Q: What does HSE give for BaHo2CuO5 (Pnma, No. 62) (remark: 4f moments left out)?
A: The maximum magnitude of the atomic-sphere moment μ(Cu) is 0.71 Bohr magnetons.

Task: estimate the HSE result for CuCo2Cl6 (C2/c, No. 15).
Answer: maximum magnitude of the atomic-sphere moment μ(Co) 2.59 Bohr magnetons, maximum magnitude of the atomic-sphere moment μ(Cu) 0.67 Bohr magnetons and maximum magnitude of the atomic-sphere moment μ(Cl) 0.10 Bohr magnetons

Task: estimate the HSE result for Na2SrPaF8 (I-4m2).
Answer: maximum magnitude of the atomic-sphere moment μ(Pa) 0.83 Bohr magnetons

Q: What does HSE give for CaCoF4 (I41/a, No. 88)?
A: The maximum magnitude of the atomic-sphere moment μ(Co) is 2.61 Bohr magnetons.

Q: What does HSE give for potassium chromite (R-3m, No. 166)?
A: The maximum magnitude of the atomic-sphere moment μ(Cr) is 2.51 Bohr magnetons.

Q: What does HSE give for Ca2Cu(PO4)2 (P-1, No. 2)?
A: The maximum magnitude of the atomic-sphere moment μ(Cu) is 0.76 Bohr magnetons.

Q: What does HSE give for C24H20Cl2CuN4O4 (P-1)?
A: The maximum magnitude of the atomic-sphere moment μ(Cu) is 0.72 Bohr magnetons.

Q: What does HSE give for BaAgFeF7 (Cc)?
A: The maximum magnitude of the atomic-sphere moment μ(Fe) is 4.07 Bohr magnetons, the maximum magnitude of the atomic-sphere moment μ(Ag) is 0.61 Bohr magnetons and the maximum magnitude of the atomic-sphere moment μ(F) is 0.12 Bohr magnetons.

Q: What does HSE give for Tl2Ag(CO3)2 (C2/m, No. 12)?
A: The maximum magnitude of the atomic-sphere moment μ(Ag) is 0.44 Bohr magnetons.

Q: What does HSE give for Li2VTeO6 (Pnn2)?
A: The maximum magnitude of the atomic-sphere moment μ(V) is 0.79 Bohr magnetons.

Q: What does HSE give for Rb2MnBr4 (I4/mmm, No. 139)?
A: The maximum magnitude of the atomic-sphere moment μ(Mn) is 4.51 Bohr magnetons.

Task: estimate the HSE result for Al2IrO6 (P42/mnm, No. 136).
Answer: maximum magnitude of the atomic-sphere moment μ(Ir) 0.38 Bohr magnetons and maximum magnitude of the atomic-sphere moment μ(O) 0.12 Bohr magnetons